DFT results

r2SCAN with HSE06 band edges gives a Sn_{In} center in In₆O₁₂W (R-3, #148) (remark: further charges may be stable) a luminescence band width at room temperature for capture of a hole by the defect with charge 0 of 0.64 eV. r2SCAN with HSE06 band edges predicts that an Oᵢ center in BO₃Pr (Pnma, #62) (remark: further charges may be stable) has a number of unpaired spins in charge state +1 of 1, a number of unpaired spins in charge state 0 of 0.00 and a number of unpaired spins in charge state -2 of 0.00. r2SCAN with HSE06 band edges predicts that an Oᵢ center in Li₂Mg₂O₁₂S₃ (Pbcn, #60) has a (0/+) level relative to the valence band maximum of 1.73 eV, a (0/+) level's depth below the conduction band minimum of 6.04 eV, a (−/0) level relative to the valence band maximum of 3.82 eV, a (−/0) level's depth below the conduction band minimum of 3.95 eV, a (2−/−) level relative to the valence band maximum of 4.20 eV and a (2−/−) level's depth below the conduction band minimum of 3.57 eV. r2SCAN with HSE06 band edges predicts that interstitial Li in Ga2O3 (Pbcn) (in the growth that favours it most) has an energy of defect formation with the Fermi level at the gap centre of 3.13 eV. DFT-r2SCAN gives migration of the Cu interstitial in ordered ferroelectric Hf₀.₅Zr₀.₅O₂ (singly positive) (remark: this method missed its lab check) a migration barrier along [1 0 0] of 1.08 eV. r2SCAN with HSE06 band edges gives P on As's site in PtSi3As2 (P1) (site 1a at 0.94 0.56 0.59, in the growth that favours it most) a formation energy at the VBM for charge state 0 of -0.02 eV. r2SCAN with HSE06 band edges predicts that a F_{O} center in O₆Sr₃W (R-3, #148) (crystallographic site 18f, atomic coordinates (0.03, 0.18, 0.41)) (remark: further charges may be stable) has a number of unpaired spins in charge state +1 of 0.00 and a number of unpaired spins in charge state 0 of 1. DD-RSH-CAM predicts that a Coᵢ center in α-As₂Se₃ has a (+/2+) level relative to the valence band maximum of 0.34 eV, a (+/2+) level's depth below the conduction band minimum of 1.91 eV, a (0/+) level relative to the valence band maximum of 1.88 eV and a (0/+) level's depth below the conduction band minimum of 0.37 eV. DFT-r2SCAN predicts that migration of the vanadium interstitial in wurtzite OZn (doubly positive, unpaired electrons: 3) (remark: In r2SCAN a form with the displaced host atom further from the guest, or the host further rearranged, lies up to 0.2 eV below the lowest compact form; At the lowest form or the saddle a carrier is only weakly bound, and spreads over much of the supercell) has a 2D migration barrier in the (0 0 1) plane of 1.04 eV and an upper-bound migration barrier for 3D percolation of 1.26 eV. DFT-r2SCAN predicts that the (01-12) facet of AlB₂O₆Sc (R-3, #148) (BO termination above 2 O) has a calculated electronic band gap of the surface of 4.26 eV. r2SCAN with HSE06 band edges predicts that a Li_{Sr} center in tetragonal O₃SnSr has a number of unpaired spins in charge state +1 of 0.00, a number of unpaired spins in charge state 0 of 1 and a number of unpaired spins in charge state -1 of 0.00. DFT-HSE06 predicts that a disordered solid solution of Hg₀.₄₉₁Mg₀.₅₀₉S (F-43m, #216) has a calculated bandgap energy of 2.02 eV. r2SCAN on a learned potential's paths gives migration of the S vacancy in corundum-type In₂S₃ (ion charge: -2, path: the easiest) a migration energy of 1.00 eV. r2SCAN with HSE06 band edges predicts that interstitial S in BiGaIr2S6 (P21/m) (in the growth that favours it most) (remark: further charges may be stable) has an energy of defect formation with the Fermi level at the gap centre of 1.38 eV. DFT-r2SCAN predicts that the (110) surface of Zr6Rh7Al16 (Fm-3m) (ending in Zr2Rh3Al8 over 2 Al) has a work function Φ of 4.45 eV. r2SCAN with HSE06 band edges gives Mn on Dy's site in RbDyO2 (R-3m) a non-4f unpaired-electron count for net charge +2 of 2, a non-4f unpaired-electron count for net charge +1 of 3, a non-4f unpaired-electron count for net charge 0 of 4 and a non-4f unpaired-electron count for net charge -1 of 5. r2SCAN with HSE06 band edges gives a V_{K} center in K₂O₃Te (P-3, #147) (1b position, fractional coordinates 0, 0, 0.5, optimal growth conditions for forming the defect) (remark: further charges may be stable) an energy of defect formation with the Fermi level at the gap centre of 0.48 eV. DFT-HSE06 predicts that a Sn_{Ge}-Sb_{Ge} pair in alpha-Ge has a pair binding energy (E_F at the VBM, positive means attraction) of 0.00 eV, a pair binding energy (E_F at midgap, positive means attraction) of 0.00 eV, a pair binding energy (E_F at the CBM, positive means attraction) of 0.00 eV and a pair binding energy (neutral pair from neutral constituents, positive means attraction) of 0.00 eV. DFT-r2SCAN predicts that the (010) facet of Ag₆BiF₁₂ (P-1, #2) (half a layer of F termination above Ag, half a layer of F and Ag) has a perpendicular relaxation of the outermost fluorine atoms away from the slab's central plane of -0.19 angstrom. DD-RSH-CAM predicts that a Hᵢ center in CaGa₂S₄ (Fddd, #70) has a (−/+) level relative to the valence band maximum of 2.56 eV and a (−/+) level's depth below the conduction band minimum of 2.13 eV. DFT-r2SCAN predicts that the (110) facet of Si₃Ti₅ (I4/mcm, #140) (half a layer of Si termination above 2 Ti) has a work function Φ of 3.71 eV. When Si3Ti5 (P63/mcm) is measured, the work function is 3.71 eV. DFT-HSE06 predicts that a Hᵢ center in CdMgSeTe (R3m, #160) has a (−/+) level relative to the valence band maximum of 0.92 eV and a (−/+) level's depth below the conduction band minimum of 0.91 eV. DFT-HSE06 predicts that an Er_{Cd} center in BeCdSe₂ (Pna2₁, #33) (remark: further charges may be stable; 4f levels left out) has a (0/+) level relative to the valence band maximum of 2.78 eV and a (0/+) level's depth below the conduction band minimum of 0.03 eV. DFT-r2SCAN gives a dilute Ga solute in Mn5Si3-type Zr5Si3 (P63/mcm) (remark: it replaces Si) an enthalpy of solution at saturation of -0.04 eV and a volume change of 2.7 Å³ per solute atom.